Crystal  Symmetry  Method  Result
Ge4 Pt4 Y3  Immm  r²SCAN  volumetric mass density 10.86 g cm⁻³; atomization energy per atom 5.66 eV atom⁻¹; Fermi-level density of states 0.342 per eV per atom
F6 Mg1 Pb2  I4/mmm  r²SCAN  volumetric mass density 7.59 g cm⁻³; energy above the convex hull of competing phases 7 meV per atom; atomization energy per atom 4.38 eV atom⁻¹
B2 H7 Na1  C2  r²SCAN  volumetric mass density 0.97 g cm⁻³; energy above the convex hull of competing phases 47 meV per atom; atomization energy per atom 3.21 eV atom⁻¹
Ca6 Ni1 Sn1 Zn1  Immm  r²SCAN  volumetric mass density 3.03 g cm⁻³; energy above the convex hull of competing phases 45 meV per atom; atomization energy per atom 2.72 eV atom⁻¹; Fermi-level density of states 0.54 per eV per atom